First-principles data

VWS2Te2 [No. 156], biaxially strained by +4.5% in the (0001) plane by PBE+D3(BJ) → atomic volume 21.6 Å³/atom
GaInNAs [No. 160] by PBE → formation enthalpy 0.10 eV per atom
Pd2AuAgLi2O4 [No. 25], biaxially strained by +2% in the (100) plane by PBE → lattice parameter a 2.972 Å, b-axis lattice constant 4.531 Å, c 19.64 Å, theoretical density 7.479 g/cc, average nearest-neighbor distance ⟨d_NN⟩ 2.072 Å, shortest Ag–X distance (X in the first shell) 2.287 Å
LaScO3 [P3m1], on the lattice of LaYO3 by PBEsol → ε_s 29.5 [expt.: unstrained LaScO3 (Pnma): static permittivity 30 (298 K)]
InMo4Se8 [No. 216] by MACE-MPA-0 (machine-learned potential) → incompressibility 75 GPa
Pd2EuSi2 [No. 139] by SevenNet-0 (machine-learned potential) → atomic volume 18.2 Å³/atom
hafnium silicate [No. 46] by HSE06@PBE → theoretical minimum vertical band gap 6.114 eV
ZnSiN2 [R3m] by PBE → lowest Γ-point phonon frequency excluding acoustic modes (imaginary reported as negative) 165.3 cm-1
iridium oxide [No. 136], (001)-plane biaxial strain: -2.25%, cell clamped out of plane by PET-OMat-S (machine-learned potential) → strain-induced change in total energy 20.15 meV/atom, average in-plane stress (tensile positive) -13.84 GPa
TaV3O8 [Amm2], -0.5% uniaxial strain along [010] by PBEsol → atomic volume 12.0 Å³/atom
TiAl2N3 [Cmcm] by PBEsol → electronic density of states near the Fermi level (within about 0.4 eV) 0.243 states/eV per atom
stannite-type copper manganese tin sulfide by PBE → atomic volume 20.7 Å³/atom
ZnHg2PbTe4 [No. 38] by PBE+D3(BJ) → theoretical E_g 0.00 eV
Ca2Cl3Br [P3m1] by GW (G0W0 from PBE) (remark: doubtful: the k-points may have missed a band edge, or a crossing of bands) → theoretical E_g 7.76 eV
C, sheet by PBE (remark: without LO-TO splitting) → maximum zone-center phonon frequency (no LO-TO splitting) 1571 cm-1
Lu3CuS3Te2 [P-62m], -1.5% biaxial strain in the (10-10) plane by PBEsol+D3 → harmonic mean of the directional hole effective masses 0.583 m0